Simulation summary

* ordered Hg$_{0.5}$Mg$_{0.5}$Se$_{0.5}$Te$_{0.5}$ (Pmm2, orthorhombic): PBE volume 32 Å³ per atom
* Al$_{3}$Pt$_{2}$ (P$\bar{3}$m1, trigonal), [0001] axis strained uniaxially by +0.5%: MEAM (force field) volume 16 Å³ per atom